compound; symmetry; system; method; remark; result
the reactant complex of the gas-phase ligand exchange Rh(CH2CHCH2)(CO)2 + Si2H6 → RhH(CO)2 + CH2CHCH2SiH2SiH3; -; singlet; ωB97X-D3(BJ); -; "separation of the silicon and carbon atoms between which the reaction forms a bond 3.09 Å; Mayer bond order of the new Si–C bond made by the reaction 0.12"
orthorhombic ordered Hf0.5Zr0.5O2; Cmmm, orthorhombic; H in an interstitial position; r2SCAN with HSE06 band edges; "a lower state may be missing; the carriers may be the host's own; a further charge may be stable"; "most positive thermodynamically stable charge state 1 e; lowest charge state that is stable -1 e"
trisilylamine adsorbed on bare β-Ga2O3(010); -; coverage 0.73 per nm², reacted: split into Si3NH8 (on Ga and O) and H (on Ga), 1 Si-H bond opened; rev-vdW-DF2//r2SCAN+rVV10; "not checked against measurements; the surface is metastable, as it has a lower form; other products may be lower"; reactive adsorption energy E_ads vs. gas-phase adsorbate (more negative = stronger binding) -3.22 eV
gaseous TiCl3(NHtBu); -; name: (tert-butylamido)trichlorotitanium; ωB97M-V//ωB97X-D3(BJ); the ion is at best metastable; ΔE_relax (cation, neutral geometry → cation geometry) -0.62 eV
lattice diffusion of H in Ru; -; -; DFT (PBEsol); the same calculation in r2SCAN missed its lab check; E_a (diffusion, incl. any defect formation) 0.58 eV
tetragonal titanium trialuminide; I4/mmm, tetragonal; free-standing [001] nanowire (d = 0.61 nm), D022 structure, 16 atoms per repeat, as Al12Ti4, 300 K, current along the wire; DFT (r2SCAN); "not checked against measurements; partly reconstructed from the ideal cut; magnetic here, unlike the bulk, perhaps spuriously"; "ballistic conductance at E − E_F = -0.2 eV 1.54 G₀; ballistic conductance at E − E_F = -0.1 eV 1.14 G₀; ballistic conductance at E − E_F = +0.1 eV 0.993 G₀; ballistic conductance at E − E_F = +0.2 eV 1.20 G₀"
tetragonal tantalum monophosphide; I41md, tetragonal; slip along [010] on the (001) plane, slip between atomic layers separated by 1.90 Å; DFT (r2SCAN); -; slip vector magnitude 3.323 Å
gas-phase reaction AlMe2(NHiPr) → AlHMe2 + HN=CMe2; -; -; transition-state theory on CCSD(T)//PBE0-D3(BJ); "not checked against measurements; the saddle lies below the separated products"; "log10 of the high-pressure-limit rate constant in s⁻¹ at 200 °C -3.1; log10 of the high-pressure-limit rate constant in s⁻¹ at 300 °C -0.2; log10 of the high-pressure-limit rate constant in s⁻¹ at 400 °C 1.8"
CH3OH* → CH3O* + H* on the Si-terminated NiSi2(111) surface; -; -; r2SCAN+rVV10//rev-vdW-DF2; not checked against measurements; reaction energy relative to isolated adsorbed species, without coadsorbate interactions -1.26 eV
gaseous La(OMe); -; name: methoxolanthanum; ωB97M-V//ωB97X-D3(BJ); "not checked against measurements; not a one-electron transition, so may not be a spectrum's first strong band"; VIE 5.31 eV
gas-phase reaction In(OEt) → In(OH) + C2H4; -; -; CCSD(T)//PBE0-D3(BJ); not checked against measurements; reaction enthalpy change, ΔH_rxn (298 K) 47.3 kJ/mol
(Al, Ti)-codoped ZrO2 in the antipolar Pbca structure (12.5% and 6.25% cation substitution, respectively, with compensating vacancies at 3.12% of O sites); -; cell and ions relaxed to zero stress, single Zr26Al4Ti2O62 SQS cell; r2SCAN+rVV10; -; "effective CN of O 3.2; average bond length l_av of O 2.086 Å"
amorphous In-Zn oxide (In:Zn = 1:5); -; "O atom (bonded to 2 In and 2 Zn; 2.76 Å from the defect) at an O vacancy holding two H (charge 0; as two H on metals; the missing O was bonded to 3 In; nearest metals In at 2.0 Å, In at 2.3 Å, In at 2.8 Å, Zn at 3.5 Å and Zn at 3.6 Å)"; DFT (r2SCAN); "such values missed their lab check; a learned potential made the glass"; "¹⁷O quadrupole coupling constant (C_Q) 1.54 MHz; asymmetry η_Q of the quadrupole coupling tensor 0.89"
initially bare CoSi2(111), ending in a Si-Co-Si trilayer, after adsorbing 0.9 F per nm²; -; reaction F(g) → F(surface), A = 1.10 nm² per surface cell; rev-vdW-DF2//r2SCAN+rVV10; not checked against measurements; mean energy change of the reaction on going from zero to this coverage -4.94 eV
α-cristobalite SiO2(101) slab with single (Q3) silanols at a coverage of 4.9 nm⁻²; -; "surface O atom (bonded to Si, and to Zr of the adsorbate; 0.3 Å below the adsorbate-free surface's top heavy atom) beside the adsorbed product of the step O-Zr(NMe2)3* + NH3 → O-Zr(NH2)(NMe2)2* + HNMe2 (earlier: Zr(NMe2)4 binds at O-H and loses NMe2 as HNMe2), areal coverage of 0.61 per square nanometer"; r2SCAN ΔSCF on r2SCAN+rVV10 geometries; "its lab check passed, but had no case like this; the product may have lower forms"; "BE(O 1s) relative to E_vac of the surface prior to adsorption (single-line experimental calibration) 536.28 eV; O 1s CLS relative to the substrate component -1.69 eV; O 1s initial-state shift vs. the substrate line -0.99 eV; relaxation contribution to the O 1s chemical shift with respect to the substrate peak -0.70 eV"
monoclinic hafnium dioxide; P21/c, monoclinic; Al-F pair (Al_Hf–F_i), net charge -2, at the O lattice position having 3 Hf atoms 2.04 to 2.14 Å away; DFT (r2SCAN); such values missed their lab check; "initial-state O 1s core-level binding-energy shift relative to the perfect crystal (single atom 3.2 Å from the defect center, lower value of the 2 inequivalent sites at that distance) -0.55 eV; initial-state O 1s core-level binding energy shift relative to the pristine crystal for an atom 3.2 Å from the defect center (higher value of 2 inequivalent site types at that distance) -0.47 eV; O 1s binding energy shift relative to defect-free bulk in the initial-state approximation (single atom 3.5 Å from the defect centre) -0.61 eV; initial-state O 1s core-level binding-energy shift relative to the perfect crystal (single atom 3.7 Å from the defect center, lower value of the 2 inequivalent sites at that distance) -0.59 eV; initial-state O 1s core-level binding energy shift relative to the pristine crystal for an atom 3.7 Å from the defect center (higher value of 2 inequivalent site types at that distance) -0.38 eV; O 1s binding energy shift relative to defect-free bulk in the initial-state approximation (single atom 3.9 Å from the defect centre) -0.52 eV"
gas-phase reaction Ge(NMe2)4 + NH3 → Ge(NH2)(NMe2)3 + HNMe2; -; -; CCSD(T)//PBE0-D3(BJ); not checked against measurements; reaction enthalpy change, ΔH_rxn (298 K) 6.1 kJ/mol
pair of neutral I and Au atoms in vacuum; -; b = 0 trajectory on the lowest electronic state found, as a function of relative translational energy; scalar-relativistic Hartree-Fock; not checked against measurements; "internuclear separation at closest approach for E = 1000 eV 0.777 Å; internuclear separation at closest approach for E = 3000 eV 0.570 Å"
an O vacancy with added 2 H near the interface of amorphous SiO2 on amorphous InGaZnO4 (model 2); -; 5.7 Å into the amorphous SiO2 from interface 2; TASK; "one site in one model; a metastable level in HSE06; the passivant doesn't stay bonded at the defect; includes a wider rearrangement of the stack; an unsure charge correction; the same calculation in HSE06 missed its lab check"; trap energy E_T − E_V for the +4/+2 transition, with respect to the a-InGaZnO4 valence band 2.10 eV
dissociative electron attachment to gas-phase SnF3Br yielding SnF3⁻ + Br; -; -; B2GP-PLYP-D3(BJ)//ωB97X-D3(BJ); not checked against measurements; E_th (thermochemical, 0 K) -1.15 eV
near-interfacial Ge DB with three back bonds to Si in a stack of SiO2 on strain-relaxed (001) Si0.75Ge0.25; -; 0.5 Å into the Si0.75Ge0.25 from interface 2, total charge +1, reaction: Ge-H + H on an anion → bare Ge + H2; HISS; "one path at one site in one model; the same calculation in HSE06 missed its lab check"; "forward reaction barrier 0.49 eV; reverse reaction barrier 0.14 eV; reaction energy, ΔE 0.35 eV"
pair of neutral P and Nb atoms in vacuum; -; different orbitals for different spins, lowest state found; scalar-relativistic r2SCAN; -; "S² expectation value at an internuclear distance of 0.2 Å 0.00; S² expectation value at an internuclear distance of 0.25 Å 2.00; S² expectation value at an internuclear distance of 0.3 Å 2.00; S² expectation value at an internuclear distance of 0.35 Å 2.00; S² expectation value at an internuclear distance of 0.4 Å 2.00; S² expectation value at an internuclear distance of 0.45 Å 0.00"
gaseous TaHCl3⁻; -; triplet, anion of: trichlorohydridotantalum; ωB97M-V//ωB97X-D3(BJ); the singlet is spin-contaminated, so the true gap is probably about twice this; electronic energy difference (singlet minus triplet) 0.29 eV
clean Si(100)-p(2×2) surface with asymmetric dimers; -; "C atom (bonded to 2 H and 2 C; 3.0 Å above the adsorbate-free surface's top heavy atom) of intact adsorbed BuSH, areal coverage of 0.85 per square nanometer"; r2SCAN+rVV10; -; "d_min(C–H) 1.09 Å; longest C–H bond 1.10 Å; minimum bond distance r_min(C–C) 1.52 Å; longest C–C bond length 1.53 Å"